a mean-field microkinetic model on optB88-vdW//rev-vdW-DF2 (worse than guessing on published processes) gives two-step thermal ALD of Ru on Ru(10-15) with a (DMPD)(EtCp)Ru half-cycle followed by the HCOOH half-cycle (doses: 10 Pa for 2 s then 100 Pa for 10 s, with 5 s purges, dmpd: 2,4-dimethylpentadienyl) (remark: this model missed its lab check; every site acts as a step edge in the model; the precursor already loosens a ligand as it lands; the model has no sink for the precursor's carbon, so any that stays limits growth; no growth of Ru, with solid C favoured; that may be false, as this functional puts deposition too far uphill) a net Ru growth per cycle (100 °C) of 0.00 atoms/nm², a net Ru growth per cycle (200 °C) of 0.00 atoms/nm² and a net Ru growth per cycle (300 °C) of 0.00 atoms/nm².